compound; symmetry; system; theory; remark; result
Au3Al2; Pnma; (100) surface, 17.9 Å film; HSE06; -; density of states within about 0.2 eV of the Fermi energy 0.268 states/eV per atom
Ti3MoC4; R-3m; (11-20) surface, 4.6 Å film; r²SCAN; -; E_vac − EF 4.1 eV
ScNbCo2Sb2; Pmn21; neutral Nb-on-Sb antisite (4-fold site), 24-atom cell; HSE06; -; "calculated widest DOS gap near the Fermi level EF 1.090 eV; calculated occupied-unoccupied gap 1.090 eV"
orthorhombic Y3CuO (yttrium copper oxide); Cmcm, No. 63; -; PBEsol; -; Debye temperature from elastic constants 331.0 K
hexagonal HfMn5O6 (hafnium manganese oxide); P-6, No. 174; -; PBEsol; not the ground state; total magnetic moment per atom 1.6 μB per atom
TaMo3Se7Te; P3m1; neutral Se vacancy (site 2 of 7), 36-atom cell; PBEsol+DMFT; -; "largest lasting magnetic moment of any d shell in the paramagnetic regime 0.062 Bohr magnetons; highest instantaneous on-site magnetic moment of the d electrons 1.770 Bohr magnetons"
La2Ni2Au; Cmmm; -; HSEsol; -; density of states within about 0.2 eV of the Fermi energy 0.602 states/eV per atom
triclinic Mg2CuAs2O8; P-1, No. 2; (001) face, film thickness 18.6 Å; r2SCAN+D3(BJ)-ATM; -; total magnetic moment per atom 0.1 μB per atom
cubic Laves phase TiCo2; -; As_Ti defect, 1 of 8 replaced; WC; -; "density of states within about 0.4 eV of the Fermi energy 1.430 states/eV per atom; spin polarization near the Fermi level -30.47 %; net spin magnetic moment per cell 9.483 Bohr magnetons; largest atomic spin magnetic moment 0.744 Bohr magnetons"
PdAu8 intermetallic; -; thin (110)-oriented layer, slab thickness ca. 12 Å, Miller indices {100} in the underlying cubic lattice, Cu substitution at the outermost Au positions; r²SCAN; doubtful; density of states within about 0.2 eV of the Fermi energy 0.234 states/eV per atom
NiCu; C2/m; (001) surface, 7.7 Å film; r²SCAN; doubtful: it includes the strain energy of another functional's geometry; surface energy 2.3 J/m^2
orthorhombic Fe2Co3Ni3B4 (iron cobalt nickel boride); Amm2, No. 38; -; MACE-MPA-0 (machine-learned potential); -; incompressibility 241 GPa
tetragonal FeIn2Se4 (iron indium selenide); I-42m, No. 121; -; PET-OMat-S (machine-learned potential); -; volume 29 Å3/atom
monoclinic Ag2Te2Se; C2/m, No. 12; -; HISS; -; density of states within about 0.2 eV of the Fermi energy 0.439 states/eV per atom
monoclinic Sc4ZrRh intermetallic; C2/m, No. 12; (110) face, film thickness 9.4 Å; BEEF-vdW; doubtful: it includes the strain energy of another functional's geometry; surface energy 1.5 J/m^2
CdZn3Te4; P1; Ga substituting for Cd, 1 in 4; HSE06; doubtful: it includes the strain energy of another functional's geometry; substitutional energy 1.4 eV